Simulation summary

MgCuRbS$_2$ [I-4m2] / r²SCAN / magnetization M 0.00 μB per atom
ReBe2 [P63/mmc] / GGA-PBE / magnetization M 0.00 μB per atom
GaNi$_2$OF$_5$ [I4$_1$md] / r²SCAN+U / magnetization M 0.00 μB per atom
NaCrBr3 [P-1] / r²SCAN+rVV10 / magnetization M 0.00 μB per atom